First-principles data

According to r2SCAN+rVV10 on r2SCAN geometries, cleavage through a sheet of Al on Ni sites in the (110) plane of cubic NiAl in Pm-3m, No. 221 (2.16 Al per nm² (1 per 4 primitive surface cells), neutral cell, cut between atomic planes 2.02 Å apart, Ni and Al outermost on both faces) (remark: not checked against measurements) has an E_seg per Al atom (bulk → relaxed cleavage surface, negative values weaken cohesion) of -1.30 eV, a relative change in relaxed cleavage energy compared with the pristine crystal of -11.1 % and an ideal work of separation to form two relaxed surfaces of 3.58 J m⁻².